{"formula": "monoclinic HfO₂", "sg": "#14", "case": "complex formed by Lu incorporated on the Hf sublattice and Sn incorporated on the Hf sublattice, charge state -1", "xc": "DFT (r2SCAN)", "remark": "such values missed their lab check, which had only other elements", "initial-state Hf 4f binding-energy shift from the perfect crystal (one atom 2.8 Å from the defect's centre) [eV]": -0.39, "initial-state Hf 4f binding-energy shift from the perfect crystal (one atom 3.1 Å from the defect's centre) [eV]": -0.23}
{"formula": "HfZrO₄", "sg": "#7", "case": "complex formed by Ga incorporated on the Hf sublattice and La incorporated on the Hf sublattice, ferroelectric orthorhombic phase with alternating (001) planes of Hf and Zr, q = -2", "xc": "DFT (r2SCAN)", "remark": "such values missed their lab check, which had only other elements", "initial-state Hf 4f binding-energy shift from the perfect crystal (one atom 4.0 Å from the defect's centre) [eV]": -0.46, "initial-state Zr 3d binding-energy shift from the perfect crystal (one atom 4.8 Å from the defect's centre) [eV]": -0.52}